Compound  Space group  Case  Functional  Result
Ag₃CuSi₂S₂Se₄  No. 1  -  HSE  energy relative to the composition-weighted average of Cu₂SiSSe₂ and Ag₂SiSSe₂ in their Cmc21 forms 6.768 meV per atom
La₄Ba₃O₉  No. 146  P dopant on an O site (P_O) (site 3 of 3), sublattice concentration 1/18  GGA-PBEsol  net μ_spin per cell 1 μB; largest local spin magnetic moment μ_spin 0.582 μB
V₂Ti  No. 139  -  r2SCAN+D3(BJ)-ATM  cell volume per atom 14.4 Å³/atom
ZnSrOTe  No. 186  -  SevenNet-0 (machine-learned potential)  lowest ω_opt(Γ) (< 0 if imaginary) 39.75 cm-1